With DD-r²SCANH with spin-orbit coupling, we obtain for Sr3Hf2O7 (Ccce) a calculated E$_{gap}$ of 6.88 eV.
With DFT-HSE06, we obtain for KAlSi3O8 (P-1) a calculated E$_{gap}$ of 6.80 eV.